## GaBN2 (P-62m)
r2SCAN meta-GGA results
remark: doubtful: it includes the strain energy of another functional's geometry
E_f: -0.5 eV per atom

## Ti₄WC₅ (R3̄m)
LAK results
remark: doubtful: it includes the strain energy of another functional's geometry
E_f: -0.8 eV per atom

## LiBe₂BO₃F₂ (R32)
DFT (PBEsol) results
E_f: -2.8 eV per atom

## HfTiSe₄ (I4̄m2)
r2SCAN meta-GGA results
remark: doubtful: it includes the strain energy of another functional's geometry
E_f: -1.2 eV per atom

## CaTiCl₅ (C2/c)
DFT-LDA results
remark: doubtful: it includes the strain energy of another functional's geometry
E_f: -2.1 eV per atom

## Ge₅Si₃ (P3m1)
DFT (PBEsol) results
E_f: 0.0 eV per atom

## PbSi₇ (Pm)
WC results
remark: doubtful: it includes the strain energy of another functional's geometry
E_f: 0.2 eV per atom

## Sr₂ZrTiO₆ (P4/mmm)
DFT (PBEsol) results
remark: doubtful: it includes the strain energy of another functional's geometry
E_f: -3.3 eV per atom